DFT results

formula & case & method & remark & result \\
\hline
amorphous phase of In-Ga-Zn-O with 2:3:1 cation stoichiometry & O atom (bonded to 2 In and 1 Ga; 3.28 Å from the defect) at an O vacancy (charge +2; the missing O was bonded to 2 In and 2 Ga; nearest metals Ga at 2.4 Å, In at 2.5 Å, Ga at 2.6 Å, In at 2.9 Å and In at 3.6 Å) & HSE06 on r2SCAN geometries & such values missed their lab check; a learned potential made the glass & C_Q (e²qQ/h) of ¹⁷O 5.57 MHz \\
a-Ga-Zn-O (cation ratio Ga:Zn = 5:1) & O atom (bonded to 2 Ga and 1 Zn; 3.01 Å from the defect) at an O vacancy with one H 2.2 Å away (charge -1; as H on metal; the missing O was bonded to 2 Ga and 1 Zn; the metals nearest to the vacant site are Ga at 1.6 Å, Ga at 1.7 Å, Zn at 2.4 Å, Ga at 3.0 Å and Ga at 3.1 Å) & HSE06 on r2SCAN geometries & such values missed their lab check; a learned potential made the glass; metals trap two of the electrons & C_Q (e²qQ/h) of ¹⁷O 5.34 MHz \\
amorphous In-Ga-Zn oxide (In:Ga:Zn = 2:1:3) & O atom (neighbours In at 2.05 Å (which has 6 O), In at 2.07 Å (6 O), In at 2.29 Å (5 O), In at 2.50 Å (4 O); 3.19 Å from the defect) at an O vacancy holding one H (charge -1; as H on metal; the missing O was bonded to 2 In and 2 Zn; nearest metals In at 1.4 Å, In at 2.3 Å, Zn at 2.4 Å, Zn at 3.1 Å and Zn at 3.1 Å) & HSE06 on r2SCAN geometries & such values missed their lab check; a learned potential made the glass; it may ionize in a larger cell; metals trap two of the electrons, and in HSE06 such forms are almost never as stable as charge +1 & C_Q (e²qQ/h) of ¹⁷O 4.07 MHz; quadrupole asymmetry parameter η 0.38 \\
a-In-Ga-O (cation ratio In:Ga = 1:5) & O atom (bonded to 1 In and 2 Ga; 3.03 Å from the defect) at interstitial H (charge +1; as a hydroxyl; nearest metals Ga at 2.5 Å, Ga at 2.6 Å, In at 2.8 Å, Ga at 2.8 Å and In at 2.9 Å) & r²SCAN & such values missed their lab check; a learned potential made the glass & C_Q (e²qQ/h) of ¹⁷O 5.44 MHz; quadrupole asymmetry parameter η 0.17 \\
a-Ga-Zn-O (cation ratio Ga:Zn = 1:1) & O atom (bonded to 1 Ga and 3 Zn at 1.87 to 2.14 Å), non-defective cell, melt-quench realization 3 & r2SCAN with semicore states & such values missed their lab check; a learned potential made the glass & C_Q (e²qQ/h) of ¹⁷O 2.94 MHz \\
a-In-Ga-O (cation ratio In:Ga = 2:1) & O atom (bonded to 2 In and 2 Ga; 2.84 Å from the defect) at an O vacancy holding two H (charge 0; as two H on metals; the missing O was bonded to 2 In and 2 Ga; nearest metals In at 1.9 Å, Ga at 2.1 Å, In at 2.1 Å, Ga at 2.9 Å and Ga at 3.4 Å) & r²SCAN & such values missed their lab check; a learned potential made the glass; includes a lasting rearrangement of the glass & C_Q (e²qQ/h) of ¹⁷O 1.91 MHz; quadrupole asymmetry parameter η 0.83 \\
amorphous In-Ga-Zn oxide (In:Ga:Zn = 1:1:4) & O atom (bonded to 1 In, 1 Ga and 2 Zn; 2.81 Å from the defect) at an O vacancy holding one H (charge +1; as H on metal; the missing O was bonded to 1 Ga and 2 Zn; nearest metals Ga at 1.8 Å, Zn at 2.1 Å, Zn at 2.8 Å, Zn at 3.2 Å and Zn at 3.3 Å) & HSE06 on r2SCAN geometries & such values missed their lab check; a learned potential made the glass & C_Q (e²qQ/h) of ¹⁷O 3.21 MHz \\
amorphous phase of In-Ga-Zn-O with 1:2:1 cation stoichiometry & O atom (bonded to 1 In, 1 Ga and 2 Zn at 1.89 to 2.30 Å), non-defective cell, melt-quench realization 7 & r2SCAN with semicore states & such values missed their lab check; a learned potential made the glass & C_Q (e²qQ/h) of ¹⁷O -3.42 MHz \\